Computed values

HSE06 predicts that N_O in ferroelectric orthorhombic hafnium oxide (charge 0, spin 1/2, on the O site with 3 Hf at a mean 2.10 Å, about C1 symmetry, nucleus: O with 3 Hf at 2.04 to 2.16 Å, 2.67 Å from the atom with the most spin) (remark: the electron may be partly the host's own) has a principal component of A(¹⁷O) with the smallest absolute value of -7.42 MHz, a ¹⁷O HFC principal value A_ii (second largest in magnitude) of -7.48 MHz, a largest-magnitude principal value of the ¹⁷O hyperfine tensor of -29.3 MHz and a core spin-polarisation contribution to A_iso(¹⁷O) of 5.87 MHz.

HSE06 predicts that V_O–Hᵢ in alpha-quartz silica (charge 0, spin 1/2, about C1 symmetry, nucleus: O with 2 Si at 1.62 to 1.63 Å, 1.63 Å from the atom with the most spin) (remark: this charge is never the stable one) has a principal component of A(¹⁷O) with the smallest absolute value of -41.9 MHz, a ¹⁷O HFC principal value A_ii (second largest in magnitude) of -43.0 MHz, a largest-magnitude principal value of the ¹⁷O hyperfine tensor of -76.5 MHz and a core spin-polarisation contribution to A_iso(¹⁷O) of 8.12 MHz.

HSE06 predicts that C on Al's site next to interstitial H in α-Al2O3 (space group R-3c) (charge +1, spin 1/2, about C1 symmetry, nucleus: O with 1 C at 1.39 Å and 3 Al at 1.95 to 2.22 Å, 1.39 Å from the atom with the most spin) (remark: this charge is never the stable one) has a principal component of A(¹⁷O) with the smallest absolute value of 0.83 MHz, a ¹⁷O HFC principal value A_ii (second largest in magnitude) of -1.80 MHz, a largest-magnitude principal value of the ¹⁷O hyperfine tensor of -43.0 MHz and a core spin-polarisation contribution to A_iso(¹⁷O) of 8.75 MHz.